DFT results

[r²SCAN with HSE06 band edges] bixbyite dysprosium(III) oxide, C in an interstitial position (Cᵢ) (remark: a lower state may be missing; a charge may not be stable; the host's gap may be too narrow; 4f levels left out): transition level above valence band (+1/0) = 3.43 eV, transition level below conduction band (+1/0) = 2.02 eV, transition level above valence band (0/-1) = 3.59 eV, transition level below conduction band (0/-1) = 1.86 eV
[dielectric-dependent range-separated hybrid r²SCAN] an adatom of K on free-standing monolayer h-BN (remark: such values missed their lab check): transition level above valence band (+1/0) = 4.55 eV, transition level relative to the vacuum level (+1/0) = -3.29 eV
[HSE06 + a hydrogenic model with r²SCAN's band mass] zincblende indium(III) antimonide in F-43m, S-on-Sb substitution (S_Sb) (remark: an unsure finite-size correction; spin-orbit coupling matters here, and is left out; this method missed its lab check): transition level above valence band (+1/0) = 0.36 eV, transition level below conduction band (+1/0) = 0.00 eV
[dielectric-dependent range-separated hybrid r²SCAN] a vacancy of S beside a vacancy of S in the same plane in free-standing monolayer 1T-ZrS2 (remark: a shallow level, mostly set by the cell's size; depends on the cell's size; an unsure charge correction; such values missed their lab check): transition level above valence band (+2/+1) = 1.86 eV, transition level below conduction band (+2/+1) = 1.00 eV, transition level relative to the vacuum level (+2/+1) = -5.65 eV